Computed values

gas-phase dipolar dissociation e⁻ + Ru(CO)2(N2) → Ru(CO)(N2)⁻ + CO⁺ + e⁻ / CCSD(T)//ωB97X-D3(BJ) (remark: not checked against measurements) / thermochemical threshold energy at 0 K: 14.41 eV
electron attachment to an isolated TaF2(NH2) molecule with dissociation into neutral TaF2 and the NH2⁻ anion / PBE0-D3(BJ)//ωB97X-D3(BJ) (remark: not checked against measurements; a ground state's spin is unsure) / thermochemical threshold energy at 0 K: 3.78 eV
gas-phase dissociative electron attachment e⁻ + Mo(NtBu)2(NH2)2 → Mo(NtBu)2(NH2) + NH2⁻ / B2GP-PLYP-D3(BJ)//ωB97X-D3(BJ) (remark: not checked against measurements) / thermochemical threshold energy at 0 K: 3.12 eV
gas-phase dissociative ionization e⁻ + tBuCOOH → (CH3)2CC(O)OH⁺ (rearranged) + CH3 + 2 e⁻, parent molecule: pivalic acid / PBE0-D3(BJ)//ωB97X-D3(BJ) / thermochemical threshold energy at 0 K: 10.31 eV
gas-phase dissociative ionization e⁻ + Rh(iPr-amd) → Rh + iPr-amd⁺ (rearranged) + 2 e⁻, iPr-amd: N,N'-diisopropylacetamidinato / PBE0-D3(BJ)//ωB97X-D3(BJ) (remark: not checked against measurements; a ground state's spin is unsure; an atom's spin-orbit lowering may be too small) / thermochemical threshold energy at 0 K: 8.47 eV
reaction CoF2(OH)(g) + e⁻ → CoF(OH)⁺(g) + F(g) + 2e⁻ / PBE0-D3(BJ)//ωB97X-D3(BJ) (remark: not checked against measurements) / thermochemical threshold energy at 0 K: 13.14 eV
gas-phase dissociative ionization e⁻ + SiF2(OiPr) → SiF(OiPr) + F⁺ + 2 e⁻ / CCSD(T)//ωB97X-D3(BJ) (remark: not checked against measurements) / thermochemical threshold energy at 0 K: 21.82 eV
the gas-phase dissociative ionization e⁻ + InCl(NH2)2 → In(NH2)2 + Cl⁺ + 2 e⁻ / r²SCAN-D4//ωB97X-D3(BJ) (remark: not checked against measurements) / thermochemical threshold energy at 0 K: 16.98 eV
gas-phase dissociative electron attachment e⁻ + SiF3(acac) → SiF2(acac)⁻ + F, acac: acetylacetonato / ωB97M-V//ωB97X-D3(BJ) (remark: not checked against measurements) / thermochemical threshold energy at 0 K: 4.67 eV
the gas-phase dissociative ionization e⁻ + GeH2(NH2)2 → GeH(NH2)2 + H⁺ + 2 e⁻ / CCSD(T)//ωB97X-D3(BJ) (remark: not checked against measurements) / thermochemical threshold energy at 0 K: 17.11 eV
gas-phase dissociative electron attachment e⁻ + AlCl2(OMe) → AlCl(OMe) + Cl⁻ / r²SCAN-D4//ωB97X-D3(BJ) (remark: not checked against measurements) / thermochemical threshold energy at 0 K: 1.37 eV
the gas-phase ion-pair formation e⁻ + Co(OMe)2 → Co(OMe)⁻ + OCH3⁺ (rearranged) + e⁻ / ωB97M-V//ωB97X-D3(BJ) (remark: not checked against measurements) / thermochemical threshold energy at 0 K: 9.81 eV
ion-pair production in the gas phase (e + BBr2(SH) → BBr(SH)⁺ + Br⁻ + e) / r²SCAN-D4//ωB97X-D3(BJ) (remark: not checked against measurements) / thermochemical threshold energy at 0 K: 8.03 eV
gas-phase dissociative electron attachment e⁻ + Si(nBu)F2 → Si(nBu)F + F⁻ / r²SCAN-D4//ωB97X-D3(BJ) (remark: not checked against measurements) / thermochemical threshold energy at 0 K: 2.19 eV
gas-phase DEA reaction RuF(NH2) + e⁻ → Ru(NH2) + F⁻ / PBE0-D3(BJ)//ωB97X-D3(BJ) (remark: not checked against measurements) / thermochemical threshold energy at 0 K: 1.72 eV
gas-phase ion-pair formation e⁻ + SeH(vinyl) → SeH⁻ + C2H3⁺ + e⁻ / PBE0-D3(BJ)//ωB97X-D3(BJ) (remark: not checked against measurements) / thermochemical threshold energy at 0 K: 9.71 eV
gas-phase dissociative ionization e⁻ + GeH2(iPr) → GeH(iPr) + H⁺ + 2 e⁻ / r²SCAN-D4//ωB97X-D3(BJ) (remark: not checked against measurements) / thermochemical threshold energy at 0 K: 16.17 eV
electron-attachment-induced OH loss from gas-phase B(OH)3 giving B(OH)2⁻ / CCSD(T)//ωB97X-D3(BJ) (remark: not checked against measurements) / thermochemical threshold energy at 0 K: 5.74 eV
electron attachment to an isolated SiCl(NH2) molecule with dissociation into neutral SiCl and the NH2⁻ anion / r²SCAN-D4//ωB97X-D3(BJ) (remark: not checked against measurements) / thermochemical threshold energy at 0 K: 3.78 eV
gas-phase dissociative ionization e⁻ + SiMe3(SMe) → SiMe3 + SMe⁺ + 2 e⁻ / CCSD(T)//ωB97X-D3(BJ) (remark: not checked against measurements) / thermochemical threshold energy at 0 K: 13.09 eV
gas-phase DEA reaction IrO2Cl2 + e⁻ → IrOCl2 + O⁻ / B2GP-PLYP-D3(BJ)//ωB97X-D3(BJ) (remark: not checked against measurements; spin-contaminated) / thermochemical threshold energy at 0 K: 1.69 eV
reaction C2F5Br(g) + e⁻ → CF3CFBr⁺(g) + F(g) + 2e⁻, parent molecule: bromopentafluoroethane / ωB97M-V//ωB97X-D3(BJ) / thermochemical threshold energy at 0 K: 13.73 eV
reaction ZrCl3Br(g) + e⁻ → ZrCl3⁺(g) + Br(g) + 2e⁻ / ωB97M-V//ωB97X-D3(BJ) (remark: not checked against measurements) / thermochemical threshold energy at 0 K: 11.98 eV
ion-pair production in the gas phase (e + YCl3(CO) → YCl2(CO)⁺ + Cl⁻ + e) / CCSD(T)//ωB97X-D3(BJ) (remark: not checked against measurements) / thermochemical threshold energy at 0 K: 8.11 eV
gas-phase dissociative ionization e⁻ + BH2(OSiMe3) → BH2 + OSiMe3⁺ (rearranged) + 2 e⁻ / ωB97M-V//ωB97X-D3(BJ) (remark: not checked against measurements) / thermochemical threshold energy at 0 K: 12.53 eV
ion-pair production in the gas phase (e + AsOBr2 → AsBr2⁺ + O⁻ + e) / ωB97M-V//ωB97X-D3(BJ) (remark: not checked against measurements) / thermochemical threshold energy at 0 K: 10.20 eV
the gas-phase dissociative ionization e⁻ + CoCl2(C2H4) → CoCl2⁺ + C2H4 + 2 e⁻ / B2GP-PLYP-D3(BJ)//ωB97X-D3(BJ) (remark: not checked against measurements) / thermochemical threshold energy at 0 K: 11.16 eV
gas-phase dissociative electron attachment e⁻ + GeMeF → GeF + CH3⁻ / ωB97M-V//ωB97X-D3(BJ) (remark: not checked against measurements) / thermochemical threshold energy at 0 K: 2.73 eV
ion-pair production in the gas phase (e + SiClI3 → SiI3⁺ + Cl⁻ + e) / PBE0-D3(BJ)//ωB97X-D3(BJ) (remark: not checked against measurements) / thermochemical threshold energy at 0 K: 7.95 eV
gas-phase dissociative electron attachment e⁻ + GeMe(CF3) → GeMe + CF3⁻ / PBE0-D3(BJ)//ωB97X-D3(BJ) (remark: not checked against measurements) / thermochemical threshold energy at 0 K: 1.15 eV
dissociative electron ionisation of an isolated WH2Cl4 molecule giving neutral WHCl4, H⁺ and 2 outgoing electrons / B2GP-PLYP-D3(BJ)//ωB97X-D3(BJ) (remark: not checked against measurements) / thermochemical threshold energy at 0 K: 15.55 eV
dissociative electron ionisation of an isolated NiF(OH) molecule giving neutral Ni(OH), F⁺ and 2 outgoing electrons / r²SCAN-D4//ωB97X-D3(BJ) (remark: not checked against measurements) / thermochemical threshold energy at 0 K: 22.84 eV